First-principles data

We ran HSE06 ΔSCF on r2SCAN geometries on an O atom (neighbours Ga at 1.80 Å (which has 3 O), Zn at 1.94 Å (4 O), Zn at 1.95 Å (4 O); 2.91 Å from the defect) at an O vacancy holding one H (charge +1; as H on metal; the missing O was bonded to 2 Ga and 1 Zn; nearest metals Ga at 1.7 Å, Ga at 1.8 Å, Zn at 3.4 Å, Ga at 3.9 Å and In at 3.9 Å) in InGaZnO4 in a low-density amorphous state at 5.24 g/cm³ (remark: not checked against measurements; a learned potential made the glass; without the cell's charged background, about 0.2 eV higher per unit of positive charge) and found that its O 1s core-level binding energy shift relative to the O average in the defect-free film is -0.38 eV. We ran LAK ΔSCF on r2SCAN geometries on an O atom (neighbours Zn at 1.98 Å (which has 4 O), Zn at 2.00 Å (4 O), Zn at 2.06 Å (4 O), In at 2.17 Å (5 O); 2.73 Å from the defect) at an O vacancy (charge 0; the missing O was bonded to 3 In; nearest metals In at 1.8 Å, In at 1.9 Å, In at 2.7 Å, Zn at 3.0 Å and Zn at 3.3 Å) in amorphous oxide of In and Zn in the atomic ratio 1:1 (remark: not checked against measurements; a learned potential made the glass) and found that its O 1s core-level binding energy shift relative to the O average in the defect-free film is 0.25 eV. We ran r2SCAN ΔSCF on HSE06 geometries on an O atom (bonded to 1 H at 0.97 Å, 2 Ga at 1.87 to 2.27 Å and 1 Zn at 2.17 Å; bonded to the added H; 5.0 Å into the amorphous InGaZnO4 from the interface) at interstitial H (charge +1; 5.0 Å into the amorphous InGaZnO4 from the interface) in a stack of amorphous SiO2 on an amorphous InGaZnO4 substrate (structural model 2) (remark: atoms' shifts narrowly missed their lab check; one small model of the interface; includes a wider rearrangement of the stack) and found that its change in the same atom's O 1s binding energy on introducing the defect is 1.71 eV. When an O atom (in H2HfO2; bonded to H and Hf; one of 2 alike) of the adsorbed product of the step O-H* + O-Hf(OH)3* → (O)2Hf(OH)2* + H2O (earlier: HfCl4 binds at O-H and loses Cl as HCl, then H2O replaces the grafted group's Cl with OH, releasing HCl (three times)) on amorphous SiO2 surface with OH at an areal density of 4.1 nm⁻² (coverage 0.69 per nm²) is calculated with PBEsol ΔSCF on r2SCAN+rVV10 geometries (remark: not checked against measurements; one small patch, and a learned potential made the glass; the surface is metastable, as it has a lower form; the product may have lower forms), the O 1s chemical shift referenced to the oxygen atom bonded to 2 H in the free H2O molecule is -1.93 eV. We ran r2SCAN ΔSCF on an O atom (neighbours Zn at 1.93 Å (which has 2 O), Zn at 2.05 Å (4 O), In at 2.14 Å (5 O), In at 2.15 Å (5 O); 3.14 Å from the defect) at an O vacancy (charge 0; the missing O was bonded to 1 In and 3 Zn; nearest metals Zn at 1.5 Å, Zn at 1.7 Å, Zn at 1.8 Å, In at 2.3 Å and Zn at 3.3 Å) in amorphous In-Ga-Zn oxide (In:Ga:Zn = 1:1:4) (remark: not checked against measurements; a learned potential made the glass) and found that its O 1s core-level binding energy shift relative to the O average in the defect-free film is 0.05 eV. When an O atom (bonded to 2 Si at 1.61 to 1.63 Å with an angle of 137°; 0.3 Å into the Si from the interface) in a stack of SiO2 on Si(001) is calculated with HSE06 ΔSCF (remark: atoms' shifts narrowly missed their lab check; one small model of the interface; includes this model's interface dipole), the O 1s core-level shift with respect to the mean binding energy in the a-SiO2 interior is -0.99 eV. When an O atom (neighbours In at 2.07 Å (which has 5 O), In at 2.09 Å (4 O), In at 2.20 Å (6 O); 2.55 Å from the defect) at an O vacancy holding one H (charge +1; as H on metal; the missing O was bonded to 3 In; nearest metals In at 2.1 Å, In at 2.2 Å, In at 2.4 Å, In at 3.1 Å and In at 3.2 Å) in amorphous In-Ga-Zn oxide (In:Ga:Zn = 4:2:3) is calculated with LAK ΔSCF on r2SCAN geometries (remark: not checked against measurements; a learned potential made the glass; without the cell's charged background, about 0.2 eV higher per unit of positive charge), the O 1s core-level binding energy shift relative to the O average in the defect-free film is -0.12 eV. We ran HSE06 ΔSCF on r2SCAN+rVV10 geometries on an O atom (bonded to C, and to Hf of the surface) of intact adsorbed tBuCOOH on hydroxylated monoclinic HfO2(-111), with 2.3 terminal OH and 2.3 bridging OH per nm² (coverage 0.76 per nm²) (remark: not checked against measurements; at best metastable, as a reacted form is lower) and found that its core-level O 1s binding-energy shift (relative to O bonded to C in gaseous tBuCOOH) is -0.59 eV. When an O atom (bonded to 3 Ga at 1.87 to 1.92 Å; 3.0 Å from the defect's centre; 4.6 Å into the amorphous InGaZnO4 from the interface) at an O vacancy (charge +2; 6.5 Å into the amorphous InGaZnO4 from the interface) in a stack of amorphous HfO2 film on amorphous InGaZnO4 is calculated with r2SCAN ΔSCF on HSE06 geometries (remark: atoms' shifts narrowly missed their lab check; one small model of the interface), the E_B − ⟨E_B⟩ for O 1s (average taken inside the amorphous InGaZnO4 without the defect) is 1.32 eV. When an O atom (bonded to 2 Si at 1.59 to 1.67 Å with an angle of 139°; 3.5 Å from the defect's centre; 0.8 Å into the amorphous SiO2 from the Si/SiO2 interface at the channel's lower face) at a Si dangling bond (backed by three Si) (charge -1; 0.4 Å into the Si from the Si/SiO2 interface at the channel's lower face) in a stack of HfO2/SiO2 gate stack on Si(001) is calculated with r2SCAN ΔSCF on HSE06 geometries (remark: atoms' shifts narrowly missed their lab check; one small model of the interface), the O 1s binding energy shift with respect to the average peak position within the amorphous SiO2 on top of the channel without the defect is -1.23 eV. When an O atom (bonded to 1 Ti at 2.02 Å and 2 Hf at 2.02 to 2.09 Å; 2.7 Å from the defect's centre; 2.0 Å into the monoclinic HfO2(010) from the electrode's outer plane) at C on O's site (2.2 Å into the monoclinic HfO2(010) from the electrode's outer plane) in a stack of monoclinic HfO2(010) sandwiched between TiN(001) electrodes is calculated with r2SCAN ΔSCF (remark: atoms' shifts narrowly missed their lab check; one small model of the interface; the stack has a lower, rebuilt form; includes a wider rearrangement of the stack; the shift's zero is unsure by a few tenths of an eV), the ΔE_B(O 1s) with respect to the mean E_B 3 to 5.5 Å from the metal in monoclinic HfO2(010) without the defect is -0.96 eV. We ran r2SCAN ΔSCF on HSE06 geometries on an O atom (bonded to 2 Si at 1.61 Å with an angle of 155°; 6.7 Å into the amorphous SiO2 from the interface) in a stack of (001)-oriented monoclinic ZrO2 on amorphous SiO2 (remark: atoms' shifts narrowly missed their lab check; one small model of the interface; includes this model's interface dipole) and found that its O 1s core-level shift (CLS) referenced to the mean binding energy within the m-ZrO2 layer is 2.09 eV. We ran HSE06 ΔSCF on r2SCAN geometries on an O atom (neighbours Ga at 1.81 Å (which has 4 O), Zn at 1.93 Å (4 O), In at 2.08 Å (5 O); 2.86 Å from the defect) at an O vacancy holding one H (charge +1; as H on metal; the missing O was bonded to 2 In, 1 Ga and 1 Zn; nearest metals Ga at 2.0 Å, In at 2.3 Å, In at 2.5 Å, Zn at 2.5 Å and In at 3.4 Å) in amorphous In-Ga-Zn oxide (In:Ga:Zn = 5:1:3) (remark: not checked against measurements; a learned potential made the glass; without the cell's charged background, about 0.2 eV higher per unit of positive charge) and found that its O 1s core-level binding energy shift relative to the O average in the defect-free film is 0.52 eV. We ran HSE06 ΔSCF on r2SCAN geometries on a missing Al atom complexed with Al-site Si in α-Al2O3 (charge -2, atom: O with 3 Al at 1.76 to 1.84 Å, 2.1 Å from the defect) (remark: such values missed their lab check) and found that its O 1s core-level shift (CLS) referenced to the ideal bulk crystal is -1.68 eV. We ran PBEsol ΔSCF on HSE06 geometries on an O atom (bonded to 2 Si at 1.62 to 1.67 Å with an angle of 129°; 1.9 Å from the defect's centre; 5.2 Å into the amorphous Si4O5N2 from the interface) at a Si dangling bond (backed by two N and one O) with added F (charge 0; 4.1 Å into the amorphous Si4O5N2 from the interface) in a stack of Si4O5N2-covered Si(001) (remark: atoms' shifts narrowly missed their lab check; one small model of the interface) and found that its E_B − ⟨E_B⟩ for O 1s (average taken inside the amorphous Si4O5N2 without the defect) is 0.50 eV, its initial-state (IS) core-level shift ΔE_IS of O 1s, with the mean binding energy inside the defect-free amorphous Si4O5N2 taken as zero is 0.51 eV and its final-state contribution to the O 1s core-level shift relative to the mean line inside defect-free amorphous Si4O5N2 is -0.01 eV. We ran LAK ΔSCF on r2SCAN geometries on an O atom (neighbours Ga at 1.86 Å (which has 4 O), Ga at 1.88 Å (5 O), Ga at 2.00 Å (6 O); H at 2.19 Å; 2.19 Å from the defect) at an O vacancy holding two H (charge 0; as two H on metals; the missing O was bonded to 4 Ga; nearest metals Ga at 1.8 Å, Ga at 2.1 Å, Ga at 2.2 Å, Ga at 2.3 Å and Ga at 3.2 Å) in glassy Ga2O3 (remark: not checked against measurements; a learned potential made the glass) and found that its O 1s core-level binding energy shift relative to the O average in the defect-free film is -0.11 eV. When an O atom (bonded to C; O-C 1.18 Å) of intact adsorbed Co(CO)3(NO) on clean Si(100)-p(2×2) surface with asymmetric dimers (coverage 0.85 per nm²) is calculated with PBEsol ΔSCF on r2SCAN+rVV10 geometries (remark: not checked against measurements; less sure, as electrons probably drifted into a level that the hole pulls down), the O 1s core-level shift with respect to C-bound O in gaseous Co(CO)3(NO) is -3.38 eV. When Ti-site Al in rutile TiO2 [P4_2/mnm, tetragonal] (charge -1, atom: O with 1 Al at 1.91 Å and 2 Ti at 1.92 to 1.94 Å, 1.9 Å from the defect) is calculated with r2SCAN ΔSCF (remark: such values missed their lab check), the O 1s core-level shift (CLS) referenced to the ideal bulk crystal is -0.01 eV, the initial-state O 1s binding-energy shift with respect to the pristine crystal is -0.24 eV and the final-state relaxation contribution to the O 1s BE shift from the perfect-lattice value is 0.23 eV. We ran r2SCAN ΔSCF on an O atom (neighbours Ga at 1.89 Å (which has 4 O), In at 2.14 Å (6 O), In at 2.18 Å (5 O), In at 2.47 Å (6 O)) in amorphous 1:2:1 indium-gallium-zinc oxide (defect-free, quenched sample 4) (remark: not checked against measurements; a learned potential made the glass) and found that its O 1s core-level binding energy shift relative to the O average in the defect-free film is 0.23 eV. We ran HSE06 ΔSCF on the mean line of the regular O atoms inside the amorphous SiO2 on the channel's lower face in a stack of ZrO2/SiO2 gate stack on Si(001) (remark: one small model of the interface; includes this model's interface dipole) and found that its O 1s CLS (ref. mean BE inside a-SiO2 on the upper channel surface) is 0.04 eV. We ran HSE06 ΔSCF on r2SCAN geometries on an O atom (of a hydroxyl; neighbours Zn at 1.94 Å (which has 4 O), Zn at 2.14 Å (5 O), Zn at 2.16 Å (4 O); H at 0.967 Å; 0.97 Å from the defect) at interstitial H (charge +1; as a hydroxyl; nearest metals Zn at 2.5 Å, Zn at 2.6 Å, Zn at 2.6 Å, Zn at 2.9 Å and Zn at 3.0 Å) in amorphous In-Ga-Zn oxide (In:Ga:Zn = 1:1:2) (remark: a learned potential made the glass; includes a lasting rearrangement of the glass; without the cell's charged background, about 0.2 eV higher per unit of positive charge) and found that its O 1s core-level binding energy shift relative to the O average in the defect-free film is 2.08 eV. When an O atom (neighbours Ga at 1.85 Å (which has 4 O), Ga at 1.94 Å (5 O), Ga at 2.01 Å (5 O)) in amorphous oxide of Ga and Zn in the atomic ratio 1:1 (defect-free, quenched sample 2) is calculated with LAK ΔSCF on r2SCAN geometries (remark: not checked against measurements; a learned potential made the glass), the O 1s core-level binding energy shift relative to the O average in the defect-free film is -0.01 eV. We ran r2SCAN ΔSCF on HSE06 geometries on an O atom (bonded to 3 Al at 1.74 to 1.99 Å; 2.5 Å from the defect's centre; 5.3 Å into the amorphous Al2O3 from the interface) at an O vacancy (charge +2; 5.2 Å into the amorphous Al2O3 from the interface) in a stack of amorphous Al2O3 film on amorphous InGa3Zn2O8 (remark: atoms' shifts narrowly missed their lab check; one small model of the interface; includes this model's interface dipole) and found that its E_B − ⟨E_B⟩ for O 1s (average taken inside the amorphous InGa3Zn2O8 without the defect) is 0.52 eV. We ran PBEsol ΔSCF on HSE06 geometries on an O atom (bonded to 3 Al at 1.78 to 1.93 Å; 3.0 Å from the defect's centre; 5.3 Å into the amorphous Al2O3 from the interface at the Ga face (0001) of Al0.25Ga0.75N) at an O vacancy (charge +1; spin moment 1 μB; 4.8 Å into the amorphous Al2O3 from the interface at the Ga face (0001) of Al0.25Ga0.75N) in a stack of Al2O3 on Al0.25Ga0.75N(0001) (remark: atoms' shifts narrowly missed their lab check; one small model of the interface; the glass has partly ordered; the mean of any spin-split line; atoms move off their sites) and found that its change in the same atom's O 1s binding energy on introducing the defect is 0.20 eV. When an O atom (bonded to 2 Hf at 2.05 to 2.12 Å and 2 Ta at 2.27 to 2.49 Å; 1.8 Å into the monoclinic HfO2(001) from the electrode's outer plane) in a stack of TaN–monoclinic HfO2–TaN junction with all three layers (001)-oriented is calculated with LAK ΔSCF on r2SCAN geometries (remark: atoms' shifts narrowly missed their lab check; one small model of the interface; the stack has a lower, rebuilt form; the shift's zero is unsure by a few tenths of an eV), the O 1s peak shift towards higher binding energy from the average position in monoclinic HfO2(001) at 3 to 5.5 Å from the metal surface is -0.28 eV. When an O atom (neighbours Zn at 1.84 Å (which has 3 O), Zn at 1.89 Å (4 O), Zn at 1.94 Å (4 O); 2.89 Å from the defect) at an O vacancy (charge 0; the missing O was bonded to 1 Ga and 2 Zn; nearest metals Ga at 1.6 Å, Zn at 1.7 Å, Zn at 2.4 Å, Zn at 2.8 Å and Zn at 2.8 Å) in amorphous oxide of Ga and Zn in the atomic ratio 1:5 is calculated with r2SCAN ΔSCF (remark: not checked against measurements; a learned potential made the glass), the O 1s core-level binding energy shift relative to the O average in the defect-free film is -0.60 eV. When an O atom (bonded to 3 Al at 1.84 to 1.88 Å; 6.1 Å into the amorphous Al2O3 from the interface) in a stack of a-Al2O3-coated SnO(001) is calculated with HSE06 ΔSCF on HSE06+D3(BJ) geometries (remark: atoms' shifts narrowly missed their lab check; one small model of the interface; includes this model's interface dipole), the O 1s binding energy shift relative to the average inside the SnO layer is 1.06 eV.